- reconstructed bare m-HfO2 (001) doped with S on O sites (0.9 nm⁻²), recoil ejection of Hf from the surface, kick along the outward normal to the Hf atom, which has 5 Hf-O and 1 Hf-S bonds to the surface and lies 0.88 Å below the highest atom, 1.06 nm² cell at 0 K, one trajectory after a recoil of 15.38 eV, the departing fragment being the kicked atoms with any ligands that hung on them, less any that have broken away: r²SCAN molecular dynamics (remark: may be off, as the trajectory didn't conserve energy well) KE_⊥ of the departing fragment at 131.11 fs 1.55 eV, KE_⊥ of the departing fragment at 172.74 fs 1.10 eV, KE_⊥ of the departing fragment at 219.7 fs 0.92 eV, KE_⊥ of the departing fragment at 269.36 fs 1.04 eV